Simulation summary

Formula; Symmetry; Method; Largest screened d-shell local moment in the paramagnetic phase [Bohr magnetons]; Largest instantaneous d-shell magnetic moment [Bohr magnetons]
Mn4FeRu3Ni4In4; P-43m; PBEsol+DMFT; 3.636; 3.785